{"compound": "Ba2ScBiO6", "space_group": "R-3", "system": "-2% biaxial strain in the (0001) plane", "method": "mBEEF", "cell volume per atom [Å³/atom]": 14.6}
{"compound": "Na2SrMgBi2", "space_group": "P-4m2", "method": "DFT (PBEsol)", "bulk elastic modulus [GPa]": 20}
{"compound": "Sc3Ag2Zn", "space_group": "P4/mmm", "system": "on the lattice of Sc3Ni2Zn", "method": "DFT-LDA", "DOS within ~0.2 eV of E_F [states/eV per atom]": 0.832}
{"compound": "WAl", "space_group": "Pmma", "system": "on the lattice of WIr", "method": "HSE06 hybrid DFT", "calculated energy band gap [eV]": 0.00}
{"compound": "Cs2AcLaSe3S", "space_group": "Pm", "method": "DFT (PBEsol)", "transverse wave speed c_T in a polycrystalline solid [km/s]": 1.869, "Debye temperature from elastic wave velocities [K]": 188.8}
{"compound": "SrPtSeO6", "space_group": "P312", "system": "on the lattice of SrPtWO6", "method": "DFT-LDA", "calculated lowest direct bandgap [eV]": 1.718}
{"compound": "LiCuInAlTe2S2", "space_group": "P1", "method": "DFT (PBEsol)", "remark": "doubtful", "mean high-frequency relative permittivity": 8.083, "long-wavelength refractive index n_∞ averaged over polarisation directions": 2.843}
{"compound": "Pb4SnSe2Te3", "space_group": "R3m", "method": "DFT (PBEsol)", "remark": "without LO-TO splitting", "highest-frequency Γ mode without LO–TO splitting [cm-1]": 139}